Crystal, Symmetry, Case, Theory, Remark, Total magnetic moment per cell [Bohr magnetons], Highest spin magnetic moment among all atomic sites [Bohr magnetons]
InGa4P5, Imm2, "neutral P vacancy (next to 2 Ga and 2 In), 30-atom cell", LDA, doubtful, 0.000, 0.000
InGaS₂, "P-6m2, #187", "Cd on the In site (Cd_In), sublattice concentration 1/8", revPBE+D3(BJ), doubtful, 0.178, 0.023